HSE06 gives a sheet of SnHgSe2 a calculated electronic band gap of 0.00 eV.

HSE06@PBE gives ordered Sn0.5Ge0.5O2 (space group Cmmm, No. 65) a calculated electronic band gap of 2.78 eV.

r²SCAN gives the La-Pd compound LaPd5 (space group P6/mmm, No. 191) (-3% equibiaxial strain in (0001)) a calculated electronic band gap of 0.00 eV.

PBE predicts that wurtzite cadmium sulfide (space group P63mc, No. 186) (sheared by +2.25% between the [11-20] and [0001] axes) has a calculated electronic band gap of 1.08 eV. In experiments on unstrained CdS (hexagonal, P63mc), the band gap is 2.42 eV.